crystal & case & method & remark & result \\
\hline
amorphous SiO$_{2}$ with 4.1 OH per 100 Å² of surface & reaction O-H* + HfCl4 → O-HfCl3* + HCl at a full inhibitor layer of trimethoxy(propyl)silane (bound by Si(nPr)(OMe)3 + H* → SiC5H13O2* + CH4O; 2.8 per nm²), 1.45 nm² of surface per supercell & rev-vdW-DF2//r²SCAN+rVV10 & not checked against measurements; an unconfirmed saddle; one patch of a glass that a learned potential made; the slab has a lower form & energy of the transition state with respect to the separated reactants 0.40 eV; barrier height measured from the adsorbed state 1.17 eV; inhibitor-induced shift in transition-state energy (inhibited minus uninhibited surface, each at its best site) 0.86 eV \\
a-InGaZnO$_{4}$ (cooling rate 270 K/ps) & O atom (bonded to 2 Ga and 1 Zn; 3.35 Å from the defect) at an O vacancy holding one H (charge +1; as H on metal; the missing O was bonded to 1 In and 3 Zn; nearest metals Zn at 1.9 Å, Zn at 1.9 Å, Zn at 2.3 Å, In at 2.4 Å and Ga at 3.6 Å) & r2SCAN & such values missed their lab check; a learned potential made the glass & electric quadrupole coupling constant C_Q of the O-17 nucleus 5.33 MHz; EFG tensor asymmetry 0.06 \\
Ru(0001)-(2×2) with 0.25 ML of O in hcp sites & C atom (bonded to 3 H and Al; one of 2 alike) of intact adsorbed AlHMe2, areal coverage of 0.99 per square nanometer & PBEsol ΔSCF on r²SCAN+rVV10 geometries & its lab check passed, but had no case like this; partly dissociated, with a bond stretched by over 18%; at best metastable, as a reacted form is lower & C 1s core-level binding energy relative to E$_{F}$ (calibrated against one experimental peak) 282.68 eV \\
bare Mo(110) & full inhibitor layer of methanesulfonic acid (bound by MeSO3H → CH3SO3* + ½ H2), 1.54 nm² cell, 5.9 molecules per nm² & optB88-vdW//r²SCAN+rVV10 & r2SCAN+rVV10 missed its lab check on layers' densities and losses & mean reaction energy per molecule -2.41 eV; adsorption reaction energy of the weakest-bound molecule in the layer (negative = exothermic) -1.75 eV \\